First-principles data

vdW-DF3-opt2 predicts that LiCuC2 (space group P4/mmm) has an electronic density of states near the Fermi level (within about 0.2 eV) of 0.053 states/eV per atom.

r²SCAN50+SOC predicts that MgAsPN$_{4}$ (space group Cc) has a calculated lowest direct band-gap energy E$_{dir}$ of 7.201 eV.